DFT results

formula & system & functional & remark & Ta 4f7/2 binding energy (referenced to the Fermi level, calibrated to one measured line) [eV] & binding energy offset of the tantalum 4f7/2 photoemission peak from the substrate's own peak [eV] \\
\hline
clean Ta(110) & surface Ta atom (bonded to H and 10 Ta, and to C and Al of the adsorbate; 0.1 Å above the adsorbate-free surface's top heavy atom; one of 2 alike) beside the adsorbed product of the step AlMe2* → AlMe* + Me* (earlier: AlMe3 monomer dissociates at its bond to Me), surface coverage 0.81 nm⁻² & PBEsol ΔSCF on r²SCAN+rVV10 geometries & its lab check passed, but had no case like this; the product may have lower forms & 21.90 & 0.33 \\